Q: What does r²SCAN+rVV10 give for rhombohedral Ba3Cr2S6 (space group No. 167) (remark: not the ground state)?
A: The theoretical maximum gap around the Fermi energy is 1.216 eV and the theoretical energy separation between the highest filled and lowest empty states is 1.216 eV.

Task: estimate the DFT-PBEsol result for the tetragonal Cr4Al (110) surface (space group No. 87) (9.0 Å thick film).
Answer: electronic density of states near the Fermi level (within about 0.2 eV) 0.740 states/eV per atom

Q: What does DFT-PBEsol give for Cr substituting for Cu in chalcopyrite CuAlS2 (space group I-42d) (1 in 10)?
A: The ΔE_sub is 1.20 eV.

Task: estimate the PET-OMAD-S (machine-learned potential) result for the neutral B interstitial (B(i)) in rhombohedral Mg4Zn3 (space group No. 148) (Zn-rich environment, 28 atoms per supercell).
Answer: E_f 1.67 eV

Task: estimate the vdW-DF3-opt2 result for Co at the In position (CoIn) in spinel cadmium indium oxide (space group No. 227) (dopant: Co, 25%) (remark: doubtful).
Answer: theoretical maximum gap around the Fermi energy 0.724 eV

Task: estimate the DFT-HSE06 result for Ta at the Nb position (TaNb) (site 2 of 6) in trigonal Nb6WCN6 (space group No. 156) (dopant: Ta, 16.7%).
Answer: electronic density of states near the Fermi level (within about 0.4 eV) 0.079 states/eV per atom

Q: What does DFT-PBEsol give for TlIn2WO3F3 (space group R3) (remark: doubtful: the cell and its end members may not have kept one structure)?
A: The energy relative to the composition-weighted average of Tl3WO3F3 and In3WO3F3 in their R3 forms is 2.595 meV atom⁻¹.

Q: What does DFT-HSE06 give for a neutral Al-site vacancy (VAl) (site 3 of 3) in tetragonal Al6PAs5 (space group No. 115) (supercell size: 48 atoms) (remark: doubtful: the cell, or its vacuum, may be too small for this result)?
A: The theoretical maximum gap around the Fermi energy is 1.225 eV.

Task: estimate the r²SCAN+rVV10 result for a neutral Mn-on-B antisite defect (MnB) (next to 2 B, 2 Co, 4 Fe and 2 Mn) in orthorhombic MnFe6CoB4 (space group No. 35) (supercell size: 36 atoms) (remark: doubtful).
Answer: electronic density of states near the Fermi level (within about 0.4 eV) 0.517 states/eV per atom, spin polarisation in the vicinity of the Fermi level -30.66 %, total magnetic moment per cell 50.68 μ_B and largest local magnetic moment (spin contribution) 2.699 μ_B

Task: estimate the DFT-PBEsol result for the neutral N interstitial (N(i)) in tetragonal CaLa2Zn (space group No. 123) (supercell size: 32 atoms).
Answer: electronic density of states near the Fermi level (within about 0.4 eV) 1.113 states/eV per atom

Task: estimate the MACE-MPA-0 (machine-learned potential) result for tetragonal Zr2Ni2Sb (space group No. 127).
Answer: average volume per atom 17.3 Å3/atom

Task: estimate the SCAN+rVV10 result for Rb substituting for Sr (site 2 of 2) in Sr3Ti2RuO9 (space group P-3m1) (1 in 6) (remark: doubtful: it includes the strain energy of another functional's geometry).
Answer: ΔE_sub 3.74 eV

Q: What does DFT-r2SCAN give for Cu substituting for Ru in V5RuGe2 (space group P-4m2) (1 in 4)?
A: The electronic density of states near the Fermi level (within about 0.4 eV) is 0.652 states/eV per atom.

Task: estimate the HSE03 result for CaTi2Ga4 (space group I4/mmm).
Answer: average volume per atom 18.0 Å3/atom

Task: estimate the rev-vdW-DF2 result for Ga substituting for Sn (8-fold site) in Sr2AgSn5 (space group I4mm) (1 in 20) (remark: doubtful: it includes the strain energy of another functional's geometry).
Answer: ΔE_sub 0.15 eV

Q: What does r²SCAN+rVV10 give for Co substituting for Mo in 2H-MoSe2 (space group P63/mmc) (1 in 8)?
A: The total magnetic moment per cell is 3 μ_B and the largest local magnetic moment (spin contribution) is 1.847 μ_B.